Calculated properties

VFeP (F-43m) by DFT-PBE -> volume 12.7 Å³ per atom
Ba2BiSb2 (Immm) by phonons alone in PBEsol, at 300 K -> mean free path of electrons at 300 K 2.9 nm
behierite (TaBO4) by r2SCAN+rVV10 -> lowest optical vibration 155 cm⁻¹, highest vibration at Γ, with the longitudinal shift 1171 cm⁻¹, total width of the hyperbolic ranges 452 cm⁻¹, lowest polar vibration 296 cm⁻¹
ErNbO4 (I41/amd) by DFT-r2SCAN -> density 6.31 g/cm³, energy above competing phases 131 meV/atom
Ba2ZnF6 (I4/mmm) by r2SCAN+rVV10 -> change of the mean refractive index with pressure 4.96 10⁻³ per GPa, largest stress-optic coefficient 1.3 per TPa, largest acousto-optic figure of merit for longitudinal sound 1.83 10⁻¹⁵ s³/kg, largest Brillouin figure n⁷p²/ρv 44.2 10⁻⁹ m² s/kg
LiInTe2 (I222) by r2SCAN+rVV10 -> lowest optical vibration at Γ 8 cm⁻¹, highest vibration at Γ, with the longitudinal shift 334 cm⁻¹
TlAuCl4 (C2/m) by r2SCAN+rVV10 -> theoretical band gap 1.52 eV
CaYAgS3 (R3m) by DFT-r2SCAN -> volume 23.4 Å³ per atom